When an O atom (bonded to 1 Ga and 2 Zn at 1.82 to 2.07 Å) in amorphous InGaZnO4 with a low mass density of 5.24 g cm⁻³ (quenched, defect-free, sample ID 6) is calculated with HSE06 on r²SCAN geometries (remark: such values missed their lab check; a learned potential made the glass), the oxygen-17 quadrupolar coupling C_Q is 4.73 MHz.